[DFT-PBEsol] Pb₂HfRuO₆ [No. 225], +2.25% [110] uniaxial strain: atomic volume = 13.0 Å^3/atom
[PET-OMat-S (machine-learned potential)] Ta2MoC3 [C2/m], -0.75% uniaxial strain along [001]: atomic volume = 10.9 Å^3/atom
[MACE-MPA-0 (machine-learned potential)] iron monoantimonide [No. 194]: atomic volume = 17.7 Å^3/atom
[DFT-PBE] SnGeSi₄N₈ [No. 6]: atomic volume = 11.9 Å^3/atom